DFT results

compound	space group	system	functional	calculated minimum direct band gap [eV]	measured
Ag2LiScCl6	Fm-3m	at 4.5 GPa	PBE	1.722	-
PF5	P63/mmc	+2.25% shear strain between [1-100] and [0001]	PBEsol+D3(BJ)	7.094	-
SnS<sub>2</sub>	-	isolated sheet	PBE+D3(BJ)	1.834	-
Pb<sub>2</sub>TiSnO<sub>6</sub>	I4mm, tetragonal	-	PBE0	4.010	-
BaPbZr<sub>2</sub>O<sub>6</sub>	Pmm2, orthorhombic	-	optB88-vdW	3.599	-
InGa<sub>2</sub>N<sub>3</sub>	I-4m2, tetragonal	-	HSE06@PBE	1.792	-
MgPbAl<sub>4</sub>O<sub>8</sub>	F-43m, cubic	at the lattice parameters of MgCdAl<sub>4</sub>O<sub>8</sub>	LDA	2.864	-
gamma-CuBr	F-43m, cubic	+2% biaxial strain parallel to (111), zero out-of-plane strain	GFN1-xTB (tight binding)	2.139	unstrained CuBr (cubic, F-43m): band gap = 2.94 eV (300 K, direct)